- AgCd2Ga [R3m], on the lattice of AgZn2Ga: LDA DOS near E_F (about ±0.2 eV) 0.245 states/eV per atom, average Fermi velocity 10.67 10⁵ m/s